{"compound": "free-standing (001) slab of polar orthorhombic (Pca21) HfO2 with 6 cation layers", "system": "polar c axis, 1×2 cell, 2 OH⁻ on the P+ face and 2 H⁺ on the P− face, 2 Nd_Hf + 1 V_O per 52 Å² cell, Nd in the outermost cation layer of the P− face", "method": "LDA on r²SCAN+rVV10 geometries", "remark": "not checked against measurements", "solution energy (taking up hexagonal Nd2O3 and giving off monoclinic HfO2) [eV per Nd]": -0.655}